First-principles data

When the transition state for diffusion of S into the Si-terminated C54-TiSi2(111) surface (axes a < b < c, 1.5 S atoms/nm², between its most stable site up to 2.15 Å deep and that 2.15 to 4.3 Å deep) is calculated with rev-vdW-DF2 (remark: the clean surface is partly reconstructed; the saddle leads to a state with a displaced host atom), the height h of S above the top atoms of the bare surface is -4.20 angstrom, the shortest S–Ti distance is 2.21 angstrom, the shortest S–Si distance is 2.23 angstrom and the AIM atomic charge q_S is -1.50 e.